GeSi (001) surface (#12), film thickness: 6.7 Å, termination: H / SevenNet-l3i5 (machine-learned potential) / E_surf with the bulk solid and H₂ molecules as reference states: 0.479 J/m2
cubic diamond (C), (110) surface plane, film thickness: 5.0 Å, termination: H / PBE+D3(BJ) (remark: doubtful: it includes the strain energy of another functional's geometry) / E_surf with the bulk solid and H₂ molecules as reference states: -0.607 J/m2
Ge₃Si₂Sn (112̄0) surface (#156), film thickness: 4.0 Å, termination: H / PBE (remark: doubtful: it includes the strain energy of another functional's geometry) / E_surf with the bulk solid and H₂ molecules as reference states: 0.226 J/m2
GeSi₅ (010) surface (#44), film thickness: 11.6 Å, termination: H / PBEsol / E_surf with the bulk solid and H₂ molecules as reference states: 0.180 J/m2
GeSn (112̄0) surface (#186), film thickness: 8.6 Å, termination: H / PBEsol / E_surf with the bulk solid and H₂ molecules as reference states: 0.412 J/m2
zinc-blende SiSn (110) surface, film thickness: 10.6 Å, termination: H / PET-OMAD-S (machine-learned potential) / E_surf with the bulk solid and H₂ molecules as reference states: 0.305 J/m2
Ge₃Si (112̄0) surface (#156), film thickness: 7.9 Å, termination: H / PBE (remark: doubtful: it includes the strain energy of another functional's geometry) / E_surf with the bulk solid and H₂ molecules as reference states: 0.296 J/m2
Ge₃SiSn₂ (010) surface (#8), film thickness: 8.4 Å, termination: H / PBEsol / E_surf with the bulk solid and H₂ molecules as reference states: 0.355 J/m2
3C-SiC (F-43m), (110) surface, 9.3 Å film, hydrogen-capped / r2SCAN (remark: doubtful: it includes the strain energy of another functional's geometry) / E_surf with the bulk solid and H₂ molecules as reference states: -0.045 J/m2
hexagonal diamond Sn (P63/mmc), (10-10) surface, 4.0 Å film, hydrogen-capped / PBEsol / E_surf with the bulk solid and H₂ molecules as reference states: 0.381 J/m2
diamond-cubic Ge (111) surface, film thickness: 6.7 Å, termination: H / PET-OMat-S (machine-learned potential) / E_surf with the bulk solid and H₂ molecules as reference states: 0.213 J/m2
zinc-blende CSn (110) surface (#216), film thickness: 8.9 Å, termination: H / WC (remark: doubtful: it includes the strain energy of another functional's geometry) / E_surf with the bulk solid and H₂ molecules as reference states: -0.301 J/m2
Ge₂SiSn (112̄0) surface (#160), film thickness: 8.4 Å, termination: H / PBE / E_surf with the bulk solid and H₂ molecules as reference states: 0.235 J/m2
GeSi₂ (112̄0) surface (#156), film thickness: 5.8 Å, termination: H / r2SCAN+rVV10 / E_surf with the bulk solid and H₂ molecules as reference states: 0.294 J/m2
Ge2Si3 (C2/m), (110) surface, 7.7 Å film, hydrogen-capped / PET-OMAD-S (machine-learned potential) / E_surf with the bulk solid and H₂ molecules as reference states: 0.229 J/m2
diamond cubic Si (111) surface, film thickness: 18.8 Å, termination: H / PBEsol / E_surf with the bulk solid and H₂ molecules as reference states: 0.166 J/m2